Within r2SCAN+rVV10, 1L-NbOBr₂ in the NbOI₂-type phase (at -2% strain along the halogen-bridged axis with the other axis held, relaxed from a polar start) (remark: this method missed its lab check) is found to have a polar displacement of the metals along the metal-oxygen chain axis of 0.113 Å.